Calculated properties

1. HScSe (P-6m2, no. 187): r²SCAN+rVV10 heat of formation -1.5 eV atom⁻¹
2. B4CTi2V (R-3m, no. 166): r2SCAN meta-GGA heat of formation -0.9 eV atom⁻¹
3. Na3BN2 (I4/mmm): HSE06 hybrid DFT heat of formation -0.4 eV atom⁻¹
4. Cl2I2La3O12Y (P2_12_12, no. 18): r2SCAN meta-GGA heat of formation -2.2 eV atom⁻¹
5. Br3K (I4/mcm, no. 140): r²SCAN+rVV10 heat of formation -1.0 eV atom⁻¹
6. Rh3S4 (C2/m, no. 12): r2SCAN meta-GGA heat of formation -0.5 eV atom⁻¹
7. MgPt2Hg (P4/mmm): r2SCAN meta-GGA heat of formation -0.5 eV atom⁻¹
8. La3NPb (Pm-3m, no. 221): DFT (PBEsol) heat of formation -1.0 eV atom⁻¹
9. O6ScTaTi (Pc, no. 7): r2SCAN meta-GGA heat of formation -3.4 eV atom⁻¹
10. Na2TiS3 (Imm2): r²SCAN+rVV10 heat of formation -1.5 eV atom⁻¹
11. Al2HfZn (I4/mmm, no. 139): r2SCAN meta-GGA heat of formation -0.3 eV atom⁻¹
12. AsBF4Zn2 (P2_12_12_1, no. 19): r2SCAN meta-GGA heat of formation -2.1 eV atom⁻¹
13. AlBiCl6 (P-31c, no. 163): r²SCAN+rVV10 heat of formation -1.5 eV atom⁻¹
14. CdO8Tc2 (P-3m1, no. 164): r2SCAN meta-GGA heat of formation -1.5 eV atom⁻¹
15. Cd4Cu3InPd2 (P4/mmm, no. 123): r2SCAN meta-GGA heat of formation -0.2 eV atom⁻¹
16. La2H5 (R-3m): r²SCAN+rVV10 heat of formation -0.7 eV atom⁻¹